{"compound": "Pd2Ca5Ge", "space_group": "I4/mcm, no. 140", "method": "r2SCAN", "remark": "the magnetic order is undecided", "maximum local moment m_max [Bohr magnetons]": 0.05, "net magnetization [T]": 0.03, "Fermi-level spin polarization magnitude [%]": 22}
{"compound": "Ag(100)|MgO|NiO|ZnO at −1.5% strain", "method": "PBE+U", "E_vac − E_F [eV]": 3.51, "ΔE_ord [meV]": 79.2, "film stress–thickness product [N/m]": -7.79, "interface separation work (W_sep) [J m-2]": 0.325}
{"compound": "phosphorus in the (001) face of germanium at +3 percent strain with the tellurium chemical potential set to Δμ = −0.15 eV", "method": "LDA", "surface energy γ [J m-2]": 0.597, "chemical potential for surface clearing [eV]": -0.619, "average of the surface stress [N/m]": 0.0159, "distance to the nearest phase transition [eV]": 0.47, "seg. energy [eV]": 0.148}
{"compound": "Nb9Sc", "space_group": "P4/mmm, no. 123", "system": "(001) face", "method": "PBE", "specific surface energy [J m-2]": 1.4}
{"compound": "PdLu", "space_group": "P4/nmm, no. 129", "method": "r2SCAN", "formation energy from the elements [eV per atom]": -0.8}
{"compound": "Cu7Ir", "space_group": "Fm-3m, no. 225", "method": "r2SCAN", "ρ [g/cm3]": 11.11, "energy of cohesion [eV per atom]": 4.27, "D(E_F) [per eV per atom]": 0.432}
{"compound": "Li2BaI4", "space_group": "P4/nbm", "method": "HSE06", "computed min. direct gap [eV]": 4.98}
{"compound": "MoS2: monolayer MoS2 with 4 O added, structure 56b78b", "method": "PBEsol", "relative energy (starting structure = 0) [eV]": -0.61}
{"compound": "YNaF4", "space_group": "P4/nbm, no. 125", "method": "r2SCAN", "ρ [g/cm3]": 3.96, "energy of cohesion [eV per atom]": 5.43, "observed": "YNaF4 (β, fluorite structure, Fm-3m): density = 3.87 g/cm³ (298 K)"}
{"compound": "Pd13Tl3", "space_group": "Im-3m", "method": "r2SCAN", "ρ [g/cm3]": 12.86, "signed distance to the hull of all other phases (positive above) [meV per atom]": 22, "energy of cohesion [eV per atom]": 3.89, "D(E_F) [per eV per atom]": 0.86}
{"compound": "tetragonal BiOBr", "space_group": "P4/nmm", "method": "HSE06+D3", "computed min. direct gap [eV]": 3.30, "ρ [g/cm3]": 8.45, "signed distance to the hull of all other phases (positive above) [meV per atom]": -94, "observed": "smallest direct gap = 3.0 eV (293 K, optical absorption), density = 8.082 g/cm³ (tetragonal, 288 K)"}
{"compound": "AlAcO3", "space_group": "Pm-3m, no. 221", "method": "G0W0@r2SCAN", "minimum direct gap from r²SCAN-based G₀W₀ [eV]": 6.24, "difference between the direct and fundamental band gaps (G0W0 from r2SCAN) [eV]": 0.00}